First-principles data

Within r2SCAN, a (331) slab of Li₂AgSb (space group F4̄3m) (outermost layer a half-occupied layer of Li, subsurface Ag, from the bulk band edges) is found to have an electron affinity of 2.8 eV. The (01-12) surface of Sr3Mn2O8 (space group R-3m) (ending in O over Sr, O and Mn, from the bulk band edges) was studied in r²SCAN+U, where its electron affinity equals 3.0 eV. Within r2SCAN, the (110) surface of MgAlON (space group Pca21) (ending in AlN over MgO, from the bulk band edges) is found to have an electron affinity of 2.0 eV. A (001) slab of KTlO (space group C2/m) (outermost layer Tl, subsurface O, from the bulk band edges) was studied in HSE06, where its electron affinity equals 2.5 eV. A (001) slab of MnFeTe₂ (space group P4̄m2) (outermost layer Te, subsurface MnFe, from the bulk band edges) was studied in HSE06, where its electron affinity equals 4.0 eV. Within HSE06, a (121) slab of Sr₃CaGe₂ (space group Ibam) (outermost layer Sr, subsurface Sr and SrCa, from the bulk band edges) is found to have an electron affinity of 1.8 eV. Within HSE06, a (101) slab of Cu₂InGaSe₄ (space group I4̄) (outermost layer Se, subsurface Ga, from the bulk band edges) is found to have an electron affinity of 4.6 eV. Within HSE06, a (130) slab of Ba₂MgAs₂ (space group Cmc2₁) (outermost layer Ba, subsurface Mg, from the bulk band edges) is found to have an electron affinity of 1.8 eV.